bare, unpassivated (100) MgO, F atom (bonded to Si, and to Mg of the surface; one of 4 alike) of intact adsorbed SiF4, coverage 0.71 per nm² by HSE06 ΔSCF on r2SCAN+rVV10 geometries (remark: not checked against measurements) -> F 1s CLS vs. Si-bonded F in gas-phase SiF4 -3.45 eV
dissociative attachment process e + TaCl4(OH) → Cl⁻ + TaCl3(OH) in the gas phase by r2SCAN-D4//ωB97X-D3(BJ) (remark: not checked against measurements) -> 0 K thermochemical threshold energy 0.40 eV
gaseous TiCl3(OiPr), name: trichloro(isopropoxo)titanium by ωB97X-D3(BJ) -> center–ligand internuclear distance R(Ti–Cl) 2.187 Å, distance between Ti and O 1.712 Å, smallest Cl–Ti–Cl bond angle 109 °, maximum Cl-Ti-Cl angle 111 °, minimum Cl-Ti-O angle 108 °, ∠(Cl–Ti–O)_max 110 °
amorphous In-Ga-Zn-O (In:Ga:Zn = 5:1:3), Zn atom (bonded to 4 O; 3.91 Å from the defect) at interstitial H (charge -1; as H on metal; nearest metals In at 1.8 Å, In at 2.3 Å, In at 2.4 Å, Zn at 2.7 Å and In at 3.4 Å) by r2SCAN meta-GGA (remark: not checked against measurements; a learned potential made the glass; usually not the lowest form at this charge; includes a lasting rearrangement of the glass; without the cell's charged background, about 0.2 eV higher per unit of positive charge; with the core hole its sign may differ) -> initial-state Zn 1s core-level shift (CLS) from the mean Zn binding energy in the defect-free film 0.16 eV, defect-induced initial-state shift in the Zn 1s binding energy of the same atom 0.03 eV
gas-phase dissociation RhCp(PMe3)⁺ → RhCp⁺ + PMe3 by ωB97M-V//ωB97X-D3(BJ) (remark: not checked against measurements) -> E_diss at 0 K 2.72 eV
ZrSiO4 in non-crystalline form, reaction Si-O + H2O → Si-OH + H-O of one molecule with one Si-O bond, lowest found in a search over such bonds by r2SCAN+rVV10 (remark: barely checked against measurements; a learned potential made the glass; probably about 0.2 eV too low, to judge by coupled cluster on molecules; the search is unsure in glasses with a metal) -> transition state energy ETS (referenced to the free gas and pristine glass) -0.07 eV
substitutional N on the O site in amorphous Ga-Zn-O (Ga:Zn = 1:2), at an O site originally bonded to Ga at 1.87 Å, Zn at 1.99 Å, Zn at 2.20 Å, Zn at 2.21 Å by HSE06 hybrid DFT (remark: a learned potential made the glass; not checked against measurements, and a related check on crystals missed; a single hole may be bound too weakly; one site in one model) -> effective correlation energy U_eff 0.68 eV
gaseous ZrFCl⁻, doublet, anion of: chlorofluorozirconium by ωB97M-V//ωB97X-D3(BJ) (remark: a ground state's spin is unsure) -> electronic spin-state splitting E_quartet − E_doublet 0.41 eV
β-Ga2O3 (C2/m), interstitial C by HSE06 hybrid DFT (remark: a further charge may be stable; a lower state may be missing; this method missed its lab check) -> highest stable charge state 4 e, minimum stable charge state 0.00 e
gaseous SnCl2Br, name: bromodichlorotin by ωB97M-V without VV10//ωB97X-D3(BJ) (remark: not checked against measurements) -> orientationally averaged static electronic polarizability 13.9 Å^3
gaseous ZrS⁺, doublet, cation of: zirconium monosulfide by ωB97X-D3(BJ) -> zero-point vibrational energy 0.038 eV, vibrational constant ωe 617 cm^-1
gaseous SiH2(SiMe3), name: dihydrido(trimethylsilyl)silicon by B2GP-PLYP-D3(BJ)//ωB97X-D3(BJ) -> AIE 7.00 eV
reaction intermediate of RhCl(CO)2 + Al(C2H5)3 → Rh(C2H5)(CO)2 + Al(C2H5)2Cl (ligand exchange, gas phase), singlet, with both the old and the new bonds by ωB97X-D3(BJ) -> r_Rh–Cl (bond cleaved in the reaction) 2.39 Å, rhodium-chlorine bond order from Mayer analysis for the bond that the reaction breaks 0.52, r_Al–C (bond cleaved in the reaction) 2.19 Å, aluminum-carbon bond order from Mayer analysis for the bond that the reaction breaks 0.43, r(Rh–C) for the bond made in the reaction 2.20 Å, Mayer bond order of the Rh–C bond formed in the reaction 0.55
4-atom Ag nucleus on an Al(111) substrate, lowest form found, unreacted with the surface by DFT (PBEsol) (remark: the same calculation in r2SCAN+rVV10 missed its lab check) -> binding energy per atom relative to isolated adatoms (positive = bound) 0.29 eV, binding energy of one atom to the rest of the adsorbed cluster, relative to an isolated adatom (positive if bound) 0.39 eV, E_form per atom (vs. bulk metal) 0.29 eV, Eb = (E_slab + n E_atom − E_cluster/slab)/n 2.79 eV, fragmentation energy into adsorbed clusters of 2 and 2 atoms 0.55 eV
amorphous Si3N4, surface groups: 4.3 NH2/nm² + 4.3 NH/nm², reaction Mo(CO)6 → MoC6O6(NH2)* (in which the surface's Si-N bond parts, with what it took from the surface in brackets) at a full inhibitor layer of butylamine (bound by BuNH2 → C4H11N*; 1.7 per nm²), 1.16 nm² cell, gas at 10 Pa by transition-state theory on optB88-vdW//r2SCAN+rVV10 (remark: not checked against measurements; its edge-sharing tetrahedra may be unusually reactive; one patch of a glass that a learned potential made; the product can fall back, so it assumes a further step that takes 1 s; the slab has a lower form; with estimated vibrations) -> log10 of the site-normalised net rate (s⁻¹) at 150 °C, parallel reactions not considered -8.6, log10 of the site-normalised net rate (s⁻¹) at 250 °C, parallel reactions not considered -7.4, log10 of the site-normalised net rate (s⁻¹) at 350 °C, parallel reactions not considered -7.5
amorphous In-Ga-Zn-O (In:Ga:Zn = 4:2:3), O atom (bonded to 2 In and 2 Zn; 2.62 Å from the defect) at an O vacancy holding two H (charge 0; as two H on metals; the missing O was bonded to 3 In and 1 Zn; nearest metals Zn at 2.1 Å, In at 2.2 Å, In at 2.3 Å, In at 2.5 Å and Zn at 3.1 Å) by LAK on r2SCAN geometries (remark: such values missed their lab check; a learned potential made the glass) -> ¹⁷O quadrupolar coupling constant C_Q 2.82 MHz
TaSi2 (P6222), Ge on Si's site by r2SCAN meta-GGA (remark: not checked against measurements) -> solution energy of Ge relative to bulk Ge and bulk Si 0.51 eV
first intermediate in the aqueous cleavage of the Si-N bond of Si(NH2)3-N(CH3)2 (a cluster model of SiCN) by F⁻, 3 further explicit waters, etchant at 1 mol/L, associative path; at this point: adduct by ωB97M-V/SMD//B3LYP-D4 -> Wiberg bond order between the central Si and the leaving N 0.55, q_IAO(central Si) 1.72 e, IAO-derived partial atomic charge on the N being displaced -0.66 e, WBI of the newly formed Si–F bond 0.41
SiGe (F-43m) with 6.25% of the Ge atoms replaced by In (1.5×10²¹ cm⁻³), ordered alloy, periodic array of neutral dopants, at the undoped r2SCAN lattice, no spin-orbit coupling by r2SCAN meta-GGA (remark: not checked against measurements) -> p/NA 1
Si(111), with one H on each top Si atom, etch step (*Si)SiF3 + HF(g) + H2O(g) → *SiH + H2O(g) + SiF4(g) (HF breaking the last Si-Si back bond, with H2O as the proton's relay; once the site has reacted with 2 HF), 1.15 nm² cell by HSE06-D3(BJ)//r2SCAN+rVV10 (remark: r2SCAN+rVV10 missed its lab check on barriers; a lower path may exist) -> E(TS) − E(adsorbed state) 1.30 eV, energy of the transition state relative to the isolated reactants 0.55 eV, reverse activation energy from the adsorbed products 1.86 eV, overall energy barrier, desorption included (largest energy rise from any state to any later state) 1.30 eV
Y-substituted wurtzite Al0.75Sc0.25N (16.7% cation-site substitution), (0001) film at +2% biaxial strain, one quasi-random Al28Sc12Y8N48 cell, single domain by r2SCAN meta-GGA (remark: not checked against measurements) -> piezoelectric coefficient e33 2.99 C m⁻², piezoelectric coefficient e31 -0.67 C m⁻², piezoelectric coefficient e15 -0.16 C m⁻², piezoelectric modulus e31,f of a laterally clamped film -2.81 C m⁻²
α-cristobalite SiO2(101) with single silanols (one OH per surface Si) at 4.9 per nm², reaction O-Hf(MeCp)2(OMe)* + NH3 → O-Hf(MeCp)2(NH2)* + MeOH (co-reactant's ligand exchange; following O-H* + Hf(MeCp)2Me(OMe) → O-Hf(MeCp)2(OMe)* + CH4; the grafted Hf is bonded to one O of the surface), 1.63 nm² cell by r2SCAN+rVV10 (remark: not checked against measurements) -> precursor-state adsorption energy before reaction (negative = bound) -0.51 eV, energy of reaction between isolated reactants and isolated products 0.78 eV, overall reaction energy at the best site found, separated reactants to separated products 0.70 eV, ΔE_rxn from the separated reactants to the adsorbed products, prior to desorption 0.17 eV, desorption energy of the gas-phase product 0.61 eV
zincblende Si0.5Ge0.5, Ge_{i} defect, an ordered alloy, in its lowest form at each charge by HSE06 hybrid DFT (remark: not checked against measurements) -> triply degenerate eigenvalue of the elastic dipole tensor (q = +2, EF = Ev, > 0 for dilatation of the crystal) 10.7 eV
the gas-phase dissociation SnCl2(AsH3) → SnCl(AsH3) + Cl by B2GP-PLYP-D3(BJ)//ωB97X-D3(BJ) (remark: not checked against measurements) -> D_0 3.95 eV
protolytic cleavage of a ligand from WF6 by (CH3)3CNH2 yielding W((CH3)3CNH)F5 and HF in the gas phase by ωB97M-V//ωB97X-D3(BJ) -> Eckart tunnelling factor κ at 100 °C for the highest TS 1, Eckart tunnelling factor κ at 200 °C for the highest TS 1, Eckart tunnelling factor κ at 300 °C for the highest TS 1, Eckart tunnelling factor κ at 400 °C for the highest TS 1
beta′-molybdenum trioxide by r2SCAN+rVV10//rev-vdW-DF2 (remark: not checked against measurements) -> enthalpy of formation at 298 K from solid Mo and O2 gas at 1 bar (harmonic approximation) -2.078 eV per atom
substitutional Cl on Mo sites at the (114)[1-10] symmetric tilt grain boundary of C11b-MoSi2, one solute atom per 0.81 nm² by DFT (PBEsol) (remark: not checked against measurements; the solute relaxes over 1 Å off that site) -> impurity segregation energy at the most favourable site with respect to a substitutional lattice site in bulk MoSi2 (negative = exothermic) -1.99 eV
B_Rh in the first atomic plane of stepped Rh(211), B relaxes off the site by BEEF-vdW on rescaled rev-vdW-DF2 geometries (remark: the same calculation in rev-vdW-DF2 missed its lab check on pure metals) -> substitution energy E_sub with BH3 gas minus 3/2 H2 as the B reservoir and solid Rh as the Rh reservoir -1.41 eV, energy change on moving the impurity to this site from an equivalent site 4.5 Å below the surface -1.68 eV
coincidence interface of Al3Sc(111) with N-terminated wurtzite AlN(000-1), matched at 4:13 surface cells, rotated by 13.9°, AlN strained by 3.2% and 3.2% by DFT (PBEsol) (remark: the same calculation in r2SCAN missed its lab check; an idealized interface; a lower structure may exist) -> W_sep for adhesive failure, both faces keeping their interfacial atoms 3.73 J/m^2
butanal adsorbed on W(110), with half a layer of O in threefold hollows (2×1), coverage 0.88 per nm², intact by vdW-DF2 (remark: not checked against measurements) -> E_slab+ads − E_slab − E_ads,free -1.01 eV
a shorted capacitor of wurtzite GaN (0001) between WSi2(110) electrodes, 8 cation planes thick, tetragonal WSi2 strained to fit the film, abrupt single-domain model, planes counted from the interface that the polarization points away from by r2SCAN+rVV10 (remark: not checked against measurements; the electrode is strained by up to 6.1%; an electrode reconstructed) -> average cation charge from Bader analysis in cation layer 1 1.60 e, average cation charge from Bader analysis in cation layer 2 1.60 e, average cation charge from Bader analysis in cation layer 3 1.62 e, average cation charge from Bader analysis in cation layer 4 1.62 e, average cation charge from Bader analysis in cation layer 5 1.62 e, average cation charge from Bader analysis in cation layer 6 1.62 e
the gas-phase dissociative ionization e⁻ + SiH2Et2 → SiHEt2⁺ + H + 2 e⁻ by r2SCAN-D4//ωB97X-D3(BJ) (remark: not checked against measurements) -> 0 K thermochemical threshold energy 10.35 eV